Calculated properties

When CoCu<sub>2</sub>Se<sub>3</sub> (space group No. 5) is calculated with r2SCAN+rVV10, the calculated density is 6.69 g/cm³, the E<sub>compound</sub> − E<sub>competing</sub> phases is 38 meV/atom, the cohesive energy (E<sub>coh</sub>) is 3.81 eV per atom and the D(E<sub>F</sub>) is 0.39 per eV per atom.

When Al<sub>2</sub>FeRh (space group No. 123) is calculated with r2SCAN meta-GGA, the calculated density is 6.84 g/cm³, the E<sub>compound</sub> − E<sub>competing</sub> phases is 45 meV/atom, the cohesive energy (E<sub>coh</sub>) is 4.98 eV per atom and the D(E<sub>F</sub>) is 0.40 per eV per atom.